Compound, System, Functional, Remark, Result
N-Si2Ga dangling bond near the polar GaN/Si3N4 interfaces, "1.4 Å into the amorphous Si3N4 from interface 1, the Ga face, (0001), of GaN against Si3N4, total charge 0, reaction: N• + H2 → N-H + H", RPBE, one path at one site in one model; not checked against measurements, Ea (forward) 0.60 eV; reverse barrier 0.28 eV; reaction energy (negative = exothermic) 0.32 eV
regular Si-O bond near the interface of HfO2/SiO2 on Si0.75Ge0.25(001) strained to Si, "0.5 Å into the amorphous SiO2 from interface 1, the upper (001) face of Si0.75Ge0.25 against SiO2, total charge 0, reaction: Si-O + NH3 → Si-NH2 + H-O", HSE06, one path at one site in one model; may include a change elsewhere in the stack; not checked against measurements, Ea (forward) 3.09 eV
Ge dangling bond with three Ge back-bonds in the near-interface region of Ge(001) covered by GeO2, "0.9 Å into the Ge from interface 1, total charge 0, reaction: Ge• + HF → Ge-F + H", r2SCAN, one path at one site in one model; a route with other bond changes is lower; may include a change elsewhere in the stack; not checked against measurements, Ea (forward) 1.83 eV
Ga3≡N• dangling bond near the Al2O3/GaN(0001) interface, "1.1 Å into the GaN from interface 2, the N face, (000-1), of GaN against Al2O3, total charge 0, reaction: N-H + H′2 → N-H′ + HH′", r2SCAN+rVV10, one path at one site in one model; not checked against measurements, Ea (forward) 1.84 eV; reverse barrier 1.84 eV; reaction energy (negative = exothermic) 0.00 eV
SiO2 on biaxially strained Si0.75Ge0.25(001) (in-plane lattice constant of Si), "Si dangling bond (backed by two Si and one Ge, a centre of the Pb family) near the interface, 0.9 Å into the Si0.75Ge0.25 from interface 1, total charge 0, reaction: Si• + H2 → Si-H + H", r2SCAN, "one path at one site in one model; the released atom ends up bonded, not free; the same calculation in HSE06 missed its lab check", Ea (forward) 1.14 eV
Si dangling bond (backed by two O and one Ge) near the interface of SiO2 on Ge(001), "1.1 Å into the amorphous SiO2 from interface 2, total charge +1, reaction: Si-H + H in a bond of the channel → bare Si + H2", HSE06, "one path at one site in one model; the bonds that change differ from those named; more than one step, with one saddle converged; this method missed its lab check", Ea (forward) 1.91 eV; reverse barrier 2.33 eV
regular silicon–oxygen bond near the interface of amorphous SiO2 deposited on amorphous InGaZnO4 (model 2), "0.8 Å into the amorphous SiO2 from interface 2, total charge 0, reaction: Si-O + H2 → Si-H + H-O", r2SCAN+rVV10, "one path at one site in one model; more than one step, with one saddle converged; not checked against measurements", Ea (forward) 1.77 eV; reverse barrier 0.29 eV
a Ga dangling bond (backed by two As and one O) near the interface of Al2O3 on cation-terminated In0.5Ga0.5As(001), "0.5 Å into the In0.5Ga0.5As from interface 2, the lower cation-terminated (001) face of In0.5Ga0.5As against Al2O3, total charge 0, reaction: Ga• + HCl → Ga-Cl + H", RPBE, "one path at one site in one model; the dangling bond's spin starts on another atom; the released atom ends up bonded, not free; not checked against measurements", Ea (forward) 0.10 eV